First-principles data

* the gas-phase dissociation CoF(NH2)⁺ → CoF⁺ + NH2: ωB97M-V//ωB97X-D3(BJ) (remark: not checked against measurements; a ground state's spin is unsure) dissociation energy at 0 K 2.88 eV
* CF3⁻ loss from GeH3(CF3)⁻ to form GeH3 in the gas phase: ωB97M-V//ωB97X-D3(BJ) (remark: not checked against measurements; the ion is at best metastable) dissociation energy at 0 K 1.13 eV
* gas-phase dissociation GeMe2(NMe2)⁻ → GeMe2 + NMe2⁻: ωB97M-V//ωB97X-D3(BJ) (remark: not checked against measurements; a structure keeps a stray imaginary mode) dissociation energy at 0 K 2.80 eV
* gas-phase fragmentation of the Ni(O)H⁻ anion to H⁻ and neutral NiO: ωB97M-V//ωB97X-D3(BJ) (remark: not checked against measurements) dissociation energy at 0 K 4.08 eV
* gas-phase dissociation SiH(OEt)2⁺ → Si(OEt)2⁺ + H: ωB97M-V//ωB97X-D3(BJ) (remark: not checked against measurements) dissociation energy at 0 K 3.89 eV
* gas-phase reaction PO2Br⁻ → PO2⁻ + Br: ωB97M-V//ωB97X-D3(BJ) (remark: not checked against measurements) dissociation energy at 0 K 1.57 eV
* the gas-phase dissociation NbH2⁺ (rearranged) → NbH⁺ + H: ωB97M-V//ωB97X-D3(BJ) (remark: not checked against measurements) dissociation energy at 0 K 2.66 eV
* gas-phase dissociation SnCl3(OMe)⁺ → SnCl3 + OCH3⁺ (rearranged): ωB97M-V//ωB97X-D3(BJ) (remark: not checked against measurements) dissociation energy at 0 K 0.25 eV
* the gas-phase dissociation Al(acac)3⁻ → Al(acac)2⁻ + acac, acac: acetylacetonato: ωB97M-V//ωB97X-D3(BJ) (remark: not checked against measurements; a ground state's spin is unsure; spin-contaminated) dissociation energy at 0 K 3.49 eV
* the gas-phase dissociation TaO2(OH)⁻ → TaO2 + OH⁻: ωB97M-V//ωB97X-D3(BJ) (remark: not checked against measurements) dissociation energy at 0 K 5.66 eV
* gas-phase dissociation dmbd⁺ → CH3C(CH2)CCH2 + CH3⁺, parent molecule: 2,3-dimethyl-1,3-butadiene: ωB97M-V//ωB97X-D3(BJ) (remark: not checked against measurements) dissociation energy at 0 K 5.19 eV
* the gas-phase dissociation CHI2⁻ → CI2 + H⁻: ωB97M-V//ωB97X-D3(BJ) (remark: not checked against measurements) dissociation energy at 0 K 5.06 eV
* the gas-phase dissociation ScCl3(AsH3)⁻ → ScCl2(AsH3)⁻ + Cl: ωB97M-V//ωB97X-D3(BJ) (remark: not checked against measurements; a ground state's spin is unsure) dissociation energy at 0 K 5.67 eV
* gas-phase dissociation Mg(NH2)(OtBu)⁻ → Mg(OtBu) + NH2⁻: ωB97M-V//ωB97X-D3(BJ) (remark: not checked against measurements) dissociation energy at 0 K 3.15 eV
* dissociation of CoCl(OH)⁺ into CoCl and OH⁺ in the gas phase: ωB97M-V//ωB97X-D3(BJ) (remark: not checked against measurements) dissociation energy at 0 K 6.84 eV
* the gas-phase dissociation PtMe2(cod)⁻ → PtMe(cod) + CH3⁻, cod: 1,5-cyclooctadiene: ωB97M-V//ωB97X-D3(BJ) (remark: not checked against measurements; more diffuse functions might bind the anion more; the ion is at best metastable; a dipole-bound anion wouldn't show in this basis) dissociation energy at 0 K 2.80 eV
* gas-phase dissociation SiEt(NMe2)3⁺ → SiEt(NMe2)2 + NMe2⁺: ωB97M-V//ωB97X-D3(BJ) (remark: not checked against measurements; a ground state's spin is unsure; the ion is taken intact, though it has a lower isomer) dissociation energy at 0 K 5.82 eV
* gas-phase dissociation Ti(SiMe3)Cl3⁺ (rearranged) → Ti(SiMe3)Cl2 + Cl⁺: ωB97M-V//ωB97X-D3(BJ) (remark: not checked against measurements) dissociation energy at 0 K 10.63 eV
* the gas-phase dissociation CuCp(NMe3)⁺ → Cu(NMe3) + Cp⁺: ωB97M-V//ωB97X-D3(BJ) (remark: not checked against measurements) dissociation energy at 0 K 4.95 eV
* Cl⁺ elimination from SiCl2(NCO)⁺ in vacuum to yield SiCl(NCO): ωB97M-V//ωB97X-D3(BJ) (remark: not checked against measurements) dissociation energy at 0 K 8.22 eV
* the gas-phase dissociation GeH(OH)2⁺ → Ge(OH)2⁺ + H: ωB97M-V//ωB97X-D3(BJ) (remark: not checked against measurements) dissociation energy at 0 K 3.28 eV
* gas-phase dissociation ZrCp(NMe2)3⁺ → ZrCp(NMe2)2⁺ + NMe2: ωB97M-V//ωB97X-D3(BJ) (remark: not checked against measurements) dissociation energy at 0 K 2.13 eV
* dissociation of HfCl3(NH2)⁺ into HfCl3 and NH2⁺ in the gas phase: ωB97M-V//ωB97X-D3(BJ) (remark: not checked against measurements) dissociation energy at 0 K 5.92 eV
* gas-phase dissociation MoCpBr⁺ → MoBr + Cp⁺: ωB97M-V//ωB97X-D3(BJ) (remark: not checked against measurements) dissociation energy at 0 K 5.49 eV
* gas-phase dissociation BMe2(CH2tBu)⁺ → BMe2 + CH2tBu⁺ (rearranged): ωB97M-V//ωB97X-D3(BJ) (remark: not checked against measurements) dissociation energy at 0 K 1.61 eV
* gas-phase fragmentation of the rearranged InH2F⁺ cation to H⁺ and neutral InHF: ωB97M-V//ωB97X-D3(BJ) (remark: not checked against measurements) dissociation energy at 0 K 8.18 eV
* Cl⁺ elimination from MoHCl2⁺ in vacuum to yield MoHCl: ωB97M-V//ωB97X-D3(BJ) (remark: not checked against measurements) dissociation energy at 0 K 8.08 eV
* gas-phase dissociation Si(allyl)H3⁺ → SiH3⁺ + allyl: ωB97M-V//ωB97X-D3(BJ) (remark: not checked against measurements) dissociation energy at 0 K 2.29 eV
* gas-phase dissociation CH3CF=CH2⁺ → CH3CCH2⁺ + F, parent molecule: 2-fluoropropene: ωB97M-V//ωB97X-D3(BJ) (remark: not checked against measurements) dissociation energy at 0 K 3.32 eV
* gas-phase reaction Si2Cl6⁻ → Si(SiCl3)Cl2⁻ + Cl: ωB97M-V//ωB97X-D3(BJ) (remark: not checked against measurements) dissociation energy at 0 K 2.63 eV
* the gas-phase dissociation Pt(CO)2(SMe2)⁺ → Pt(CO)(SMe2) + CO⁺: ωB97M-V//ωB97X-D3(BJ) (remark: not checked against measurements) dissociation energy at 0 K 7.76 eV
* Ru(CO)3⁺ + PF3 dissociation channel of isolated Ru(CO)3(PF3)⁺: ωB97M-V//ωB97X-D3(BJ) (remark: not checked against measurements; far from the other functionals) dissociation energy at 0 K 1.59 eV